CF2 on the α-cristobalite SiO2(101) facet with 4.9 NH2 moieties per nm², molecularly adsorbed at 0.61 per nm² / rev-vdW-DF2//r²SCAN+rVV10 (remark: not checked against measurements; the surface is metastable, as it has a lower form; at best metastable, as a reacted form is lower in r2SCAN+rVV10) / adsorption energy (negative if bound): -0.57 eV